elementary step CCCCHO* + * → CCCCO* + H* on Ru(101̄1); rev-vdW-DF2 (remark: this method missed its lab check); transition-state energy relative to the adsorbed reactant 0.80 eV
elementary step CCHCHCHCC* + * → CCCHCHCC* + H* on Mo(321); rev-vdW-DF2 (remark: this method missed its lab check); transition-state energy relative to the adsorbed reactant 0.95 eV